First-principles data

* Sm2ScV3O12 (space group I41/amd): r2SCAN, of the electrons alone, at long wavelengths refractive index (RI) 2.037, optical anisotropy Δn 0.226
* ZrTe$_{3}$ (space group P2$_{1}$/m), wavelength: 633, thickness: 10: r2SCAN, from the optical spectrum free-carrier plasma frequency ω$_{p}$ 3.83 eV
* V$_{6}$Si$_{5}$ (space group Ibam): r²SCAN max. atomic moment 0.90 Bohr magnetons, saturation magnetisation μ_0M_s 0.11 T, unsigned degree of spin polarisation at E$_{F}$ 16 %, magnetic energy difference ΔE = E$_{other}$ − E$_{FM}$ (lowest-energy other order) 12 meV per magnetic atom
* InAl$_{2}$As$_{3}$ (space group Imm2): r2SCAN+rVV10 calculated E$_{g}$ (direct) 1.66 eV